First-principles data

ZnO by a fit to the RPA's screening (on r2SCAN's bands) -> inverse range of the screening 1.39 Å⁻¹
Tl2CdTe2 (P21/c) by a fit to the RPA's screening (on r2SCAN's bands) -> inverse range of the screening 1.14 Å⁻¹